DFT results

| formula | case | theory | remark | result |
|---|---|---|---|---|
| bilayer of GaSe-type GaInSe2 (Se-In-Ga-Se from the bottom) on SnSe2 in AbC CbbC stacking | site order bottom to top, uppercase = anion, coherently strained layers | HSE06-D3(BJ) on r²SCAN+rVV10 geometries | not checked against measurements | ΔV (top vacuum − bottom vacuum) 276.8 mV |
| bilayer of SnSSe (S-Sn-Se from the bottom) in AbC CaB stacking | site order: bottom to top, uppercase = anion | HSE06-D3(BJ) on r²SCAN+rVV10 geometries | not checked against measurements | ΔV (top vacuum − bottom vacuum) 651.8 mV |
| a bilayer of HfSSe (Se-Hf-S from the bottom) on HfS2 in AbC BaC stacking | sites lettered from the bottom, anions in capitals, strained to a common lattice | optB86b-vdW | not checked against measurements | ΔV (top vacuum − bottom vacuum) -71.7 mV; ω_shear (rigid layers) 12.7 cm-1; wavenumber of the rigid-layer breathing mode 29.5 cm-1 |
| parallel bilayer MgBr2/ZrSe2 with MgBr2 uppermost, stacked AbC CaB | site order bottom to top, uppercase = anion, coherently strained layers | optB86b-vdW | not checked against measurements | ΔV (top vacuum − bottom vacuum) 135.6 mV |
| bilayer of H-MoSeTe (Te-Mo-Se from the bottom) on H-MoSeTe (Se-Mo-Te from the bottom) in AbA BcB stacking | site order: bottom to top, uppercase = anion | optB86b-vdW | not checked against measurements | ΔV (top vacuum − bottom vacuum) -31.5 mV; ω_shear (rigid layers) 15.6 cm-1; wavenumber of the rigid-layer breathing mode 25.5 cm-1; K-point splitting of the top two valence bands 45 meV; electrostatic potential offset Δφ of the upper layer relative to the lower (averaged over atomic positions) -27.8 mV |
| bilayer of H-MoSTe (S-Mo-Te from the bottom) on H-MoSTe (Te-Mo-S from the bottom) in AbA BcB stacking | site order: bottom to top, uppercase = anion | optB86b-vdW | not checked against measurements | ΔV (top vacuum − bottom vacuum) -86.5 mV; ω_shear (rigid layers) 18.1 cm-1; wavenumber of the rigid-layer breathing mode 31.2 cm-1; K-point splitting of the top two valence bands 86 meV; electrostatic potential offset Δφ of the upper layer relative to the lower (averaged over atomic positions) -85.2 mV |
| bilayer of BiTeBr (Te-Bi-Br from the bottom) in AbC CaB stacking | site order: bottom to top, uppercase = anion | HSE06-D3(BJ) on r²SCAN+rVV10 geometries | not checked against measurements | ΔV (top vacuum − bottom vacuum) -1709.0 mV |
| bilayer of GaSe-type Ga2SSe (Se-Ga-Ga-S from the bottom) on SnS2 in AbC BccB stacking | site order bottom to top, uppercase = anion, coherently strained layers | HSE06-D3(BJ) on r²SCAN+rVV10 geometries | not checked against measurements | ΔV (top vacuum − bottom vacuum) -175.4 mV |
| parallel bilayer of GaSe-type AlTe in AbbA BccB stacking | site order: bottom to top, uppercase = anion | HSE06-D3(BJ) on r²SCAN+rVV10 geometries | not checked against measurements | ΔV (top vacuum − bottom vacuum) -19.1 mV |
| monolayer PtSSe on monolayer ZrS2, S-Pt-Se from the bottom, in AbC AbC stacking | site order bottom to top, uppercase = anion, coherently strained layers | HSE06-D3(BJ) on r²SCAN+rVV10 geometries | not checked against measurements | ΔV (top vacuum − bottom vacuum) 662.8 mV |
| bilayer of boron phosphide on MoSSe (S-Mo-Se from the bottom) midway between AbA Ba and AbA Cb stacking | site order bottom to top, uppercase = anion, coherently strained layers | optB86b-vdW | not checked against measurements | ΔV (top vacuum − bottom vacuum) 893.4 mV |
| bilayer of GaSe-type GaInS2 (S-Ga-In-S from the bottom) on SnSe2 in AbC CaaC stacking | site order bottom to top, uppercase = anion, coherently strained layers | HSE06-D3(BJ) on r²SCAN+rVV10 geometries | not checked against measurements | ΔV (top vacuum − bottom vacuum) -321.8 mV |
| a bilayer of BiTeI (Te-Bi-I from the bottom) in AbC BaC stacking | sites lettered from the bottom, anions in capitals | rev-vdW-DF2 | not checked against measurements | ΔV (top vacuum − bottom vacuum) -811.7 mV; ω_shear (rigid layers) 12.1 cm-1; wavenumber of the rigid-layer breathing mode 21.1 cm-1 |
| vdW bilayer of GaSe with zero twist angle and AbbA BccB stacking | out-of-plane pressure of 1 GPa, stacking labeled bottom to top, anions in uppercase | optB86b-vdW | not checked against measurements | ΔV (top vacuum − bottom vacuum) -33.0 mV; ω_shear (rigid layers) 16.8 cm-1; wavenumber of the rigid-layer breathing mode 31.3 cm-1; electrostatic potential offset Δφ of the upper layer relative to the lower (averaged over atomic positions) -33.9 mV |